DFT results

r2SCAN predicts that LaVN2 (C2) has a computed VBM–CBM gap of 0.00 eV.

r²SCAN+U gives FeInGaF6 (C2) a hole mass along the a-axis of 30 m_0.

HSE06 gives Rb2KUO4 (C2/m) a computed direct band gap of 3.64 eV.

r²SCAN+rVV10 predicts that La3YTe6 (R-3) has a hull distance of 103 meV atom⁻¹, a crystal binding energy relative to isolated atoms of 4.94 eV atom⁻¹, a D_calc of 5.70 g/cm³ and a formation energy E_f calculated with spin–orbit coupling (SOC) of -1.728 eV atom⁻¹.

r2SCAN gives VO2F (P1) an electron band mass of 11.00 m_0.

r²SCAN+rVV10 shifted to the HSE06 gap gives C15H17NO5S2 (P2_1) a direct absorption onset at α = 1 μm⁻¹ of 3.21 eV, a computed excess of the optical onset over the energy gap of 0.02 eV, a direct absorption onset at α = 10 μm⁻¹ of 3.81 eV, a direct contribution to the absorption coefficient at 589 nm of 0.00 per μm and a η_max of an ideal 0.5 μm thick solar cell (direct transitions only) of 2.5 %.

r2SCAN gives CrB-type VB (Cmcm) a shortest B–B distance of 1.79 Å and a shortest V–B distance of 2.22 Å.

r2SCAN predicts that GdAu2 (I4/mmm) has an optical absorption per unit volume of a small spherical particle in water between 400 and 700 nm of 18 μm²/μm³ and an optical absorption per unit volume of a small spherical particle in water between 700 and 1350 nm of 6.7 μm²/μm³.

r²SCAN+rVV10 predicts that Sr2NiCuSb2 (P-6m2) (remark: metallic, and in good metals electrons carry most of the heat) has an electronic thermal conductivity at 300 K from the Wiedemann–Franz law (r2SCAN) of 30 W/(m K), a bulk/shear modulus ratio of 1.78, a longitudinal sound velocity of 4.21 km/s, a sound velocity v_T (shear mode) of 2.38 km/s, a Debye velocity of 2.65 km/s, a Debye temperature of 269 K and a minimum phonon thermal conductivity of 0.58 W/(m K).

r2SCAN predicts that SrCaHgPb (F-43m) has an energy separation between the two highest valence bands of 0.59 eV.

r²SCAN+U gives TbNi(SO4)(OH)3 (P2_12_12_1) a spin splitting between the valence band edges of 0.75 eV and a fully spin-polarised energy range at the bottom of the conduction band of 0.60 eV.

r²SCAN+rVV10 gives Ba2SrSn2Sb4 (C2/m) a L* of 71, a colour parameter a* of 2, a CIELAB b* of -4 and a chroma C* of 5.